Simulation summary

Q: What does DFT-LDA give for the (100) surface of Au3InSb2 (I4/mmm) (7.9 Å film) (remark: doubtful)?
A: The density of electronic states g(E) within roughly 0.2 eV on either side of the Fermi level is 0.603 states/eV per atom.

Q: What does HSE give for the (1 1 0) Au5Ag4Al surface (No. 123) (8.3 Å film) (remark: doubtful)?
A: The density of electronic states g(E) within roughly 0.2 eV on either side of the Fermi level is 0.206 states/eV per atom.

Q: What does GGA-PBEsol give for Pd5Zn4Al (No. 123)?
A: The density of electronic states g(E) within roughly 0.2 eV on either side of the Fermi level is 0.305 states/eV per atom, the elastic stiffness constant C11 is 165.6 GPa, the elastic stiffness constant C12 is 189.6 GPa, the elastic stiffness constant C13 is 144.6 GPa, the elastic stiffness constant C33 is 219.8 GPa and the elastic stiffness constant C44 is 81.58 GPa.

Task: estimate the HSE06+D3(BJ) result for a sheet of ZrVSnSe6 (Cm) (1 layer).
Answer: density of electronic states g(E) within roughly 0.2 eV on either side of the Fermi level 0.196 states/eV per atom and largest on-site spin moment 1.714 Bohr magnetons

Task: estimate the r²SCAN result for the (1 1 0) CoPt4 surface (No. 87) (4.3 Å film).
Answer: density of electronic states g(E) within roughly 0.2 eV on either side of the Fermi level 1.260 states/eV per atom, spin polarisation near the Fermi level -36.57 % and largest on-site spin moment 2.286 Bohr magnetons

Task: estimate the r²SCAN result for the (100) surface of YPt3P (I4mm) (5.9 Å film).
Answer: density of electronic states g(E) within roughly 0.2 eV on either side of the Fermi level 0.525 states/eV per atom

Task: estimate the r2SCAN+SOC result for the (1 1 0) LaRhP surface (No. 109) (5.8 Å film).
Answer: density of electronic states g(E) within roughly 0.2 eV on either side of the Fermi level 0.578 states/eV per atom

Q: What does r2SCAN+SOC give for the (1 0 0) SrAuCuSi2 surface (No. 119) (6.4 Å film) (remark: doubtful)?
A: The density of electronic states g(E) within roughly 0.2 eV on either side of the Fermi level is 0.361 states/eV per atom.

Task: estimate the GGA-PBEsol result for the (1 0 0) TiAl3N4 surface (No. 139) (4.1 Å film).
Answer: density of electronic states g(E) within roughly 0.2 eV on either side of the Fermi level 0.619 states/eV per atom

Task: estimate the DFT-LDA result for the (1 0 1) PtGaSi surface (No. 129) (10.1 Å film) (remark: doubtful).
Answer: density of electronic states g(E) within roughly 0.2 eV on either side of the Fermi level 0.467 states/eV per atom

Task: estimate the optB88-vdW result for the (1 0 0) PdGa3 surface (No. 63) (8.5 Å film).
Answer: density of electronic states g(E) within roughly 0.2 eV on either side of the Fermi level 0.289 states/eV per atom

Task: estimate the DFT-LDA result for the (1 0 0) Mg2ScSn3 surface (No. 65) (9.0 Å film).
Answer: density of electronic states g(E) within roughly 0.2 eV on either side of the Fermi level 0.561 states/eV per atom

Task: estimate the r2SCAN+SOC result for the (010) surface of Nb3WMo2 (Cm) (9.6 Å film).
Answer: density of electronic states g(E) within roughly 0.2 eV on either side of the Fermi level 0.991 states/eV per atom

Task: estimate the GGA-PBEsol result for the (11-20) Sc4Au2CuGa surface (No. 166) (9.4 Å film).
Answer: density of electronic states g(E) within roughly 0.2 eV on either side of the Fermi level 0.677 states/eV per atom

Q: What does optB86b-vdW give for a (110) film of Ti3TaNb (about 10 Å thick (on the ordered crystal's own axes), with Hf for the outermost Nb)?
A: The density of electronic states g(E) within roughly 0.2 eV on either side of the Fermi level is 1.614 states/eV per atom.

Task: estimate the r2SCAN+SOC result for the (0 0 1) Pd4Te surface (No. 114) (8.6 Å film).
Answer: density of electronic states g(E) within roughly 0.2 eV on either side of the Fermi level 0.760 states/eV per atom

Task: estimate the mBEEF result for the (1 0 0) TaSiP surface (No. 129) (10.2 Å film).
Answer: density of electronic states g(E) within roughly 0.2 eV on either side of the Fermi level 0.262 states/eV per atom

Task: estimate the GGA-PBEsol result for the (10-10) surface of YSc2Pd4In (R-3m) (5.4 Å film).
Answer: density of electronic states g(E) within roughly 0.2 eV on either side of the Fermi level 0.717 states/eV per atom

Task: estimate the HSE result for the (10-10) surface of CrIr5 (P-62m) (16.2 Å film) (remark: doubtful: the cells may be in different spin or electronic states, so their differences needn't come from the stated change).
Answer: density of electronic states g(E) within roughly 0.2 eV on either side of the Fermi level 0.747 states/eV per atom

Q: What does r²SCAN give for the (0 0 1) Zr3Sn surface (No. 63) (10.3 Å film)?
A: The density of electronic states g(E) within roughly 0.2 eV on either side of the Fermi level is 1.176 states/eV per atom.

Task: estimate the WC result for the (110) surface of Ti2FeCoSb2 (I-42d) (4.1 Å film).
Answer: density of electronic states g(E) within roughly 0.2 eV on either side of the Fermi level 0.594 states/eV per atom, spin polarisation near the Fermi level -21.16 % and largest on-site spin moment 0.837 Bohr magnetons

Q: What does HSE give for the (1 0 0) Sc3Pd2 surface (No. 127) (7.3 Å film)?
A: The density of electronic states g(E) within roughly 0.2 eV on either side of the Fermi level is 0.680 states/eV per atom.

Task: estimate the HSE result for a (100) film of Pd2Au2Bi (about 14 Å thick (on the ordered crystal's own axes)).
Answer: density of electronic states g(E) within roughly 0.2 eV on either side of the Fermi level 0.365 states/eV per atom

Q: What does GGA-PBEsol give for the (10-10) Pt3B2 surface (No. 167) (3.4 Å film)?
A: The density of electronic states g(E) within roughly 0.2 eV on either side of the Fermi level is 0.322 states/eV per atom.